{"compound": "TiPdNiSn", "space_group": "F-43m", "method": "HISS", "DOS near E_F (about ±0.4 eV) [states/eV per atom]": 0.382}
{"compound": "B1 indium monoarsenide", "method": "mBEEF", "DOS near E_F (about ±0.4 eV) [states/eV per atom]": 0.548}
{"compound": "Ni4AgIn", "space_group": "F-43m", "system": "neutral Ag-on-In antisite, 24-atom cell", "method": "PBEsol", "DOS near E_F (about ±0.4 eV) [states/eV per atom]": 1.048, "spin polarization near the Fermi level [%]": -5.13, "maximum local spin moment [μ_B]": 0.074}
{"compound": "trigonal Mn2ZnO6", "space_group": "P-31m", "system": "neutral interstitial Cu, 27-atom simulation cell", "method": "PBEsol+SOC", "remark": "doubtful", "DOS near E_F (about ±0.4 eV) [states/eV per atom]": 0.381, "total magnetic moment per cell [μ_B]": 13.01, "maximum local spin moment [μ_B]": 2.438, "maximum absolute local orbital moment [μ_B]": 0.050}
{"compound": "tetragonal Ba2Pt3AuGa4", "space_group": "P-4m2", "system": "Pd dopant on a Pt site (4-fold site), sublattice concentration 1/12", "method": "PBEsol", "DOS near E_F (about ±0.4 eV) [states/eV per atom]": 0.548}
{"compound": "hexagonal Ga2AlN2P", "space_group": "P63mc", "method": "PBEsol", "DOS near E_F (about ±0.4 eV) [states/eV per atom]": 0.058}
{"compound": "orthorhombic TaIrSi", "space_group": "Pnma", "system": "Ag dopant on a Ta site, sublattice concentration 1/8", "method": "LDA", "DOS near E_F (about ±0.4 eV) [states/eV per atom]": 0.419}
{"compound": "tetragonal Mg3TiRh4", "space_group": "P4/mmm", "system": "neutral vacant Mg site (site 1 of 3), 32-atom simulation cell", "method": "PBEsol", "DOS near E_F (about ±0.4 eV) [states/eV per atom]": 0.505}
{"compound": "orthorhombic Y3ScSb3Te", "space_group": "Amm2", "method": "PBEsol", "DOS near E_F (about ±0.4 eV) [states/eV per atom]": 0.306, "E_mix (ref. Sc4Sb3Te and Y4Sb3Te, both Cmmm) [meV/atom]": 12.06}
{"compound": "rock-salt ScS", "space_group": "Fm-3m", "system": "W substituting for Sc, 1 in 16", "method": "r2SCAN+D3(BJ)-ATM", "DOS near E_F (about ±0.4 eV) [states/eV per atom]": 0.505}
{"compound": "rhombohedral Ca3Mg8La", "space_group": "R3m", "system": "Cu dopant on a Mg site (site 1 of 4), sublattice concentration 1/32", "method": "r2SCAN", "DOS near E_F (about ±0.4 eV) [states/eV per atom]": 0.673}
{"compound": "rhombohedral Al4Hf2ZrC6", "space_group": "R3m", "system": "Sn dopant on an Al site (site 3 of 4), sublattice concentration 1/16", "method": "PBEsol", "DOS near E_F (about ±0.4 eV) [states/eV per atom]": 0.134}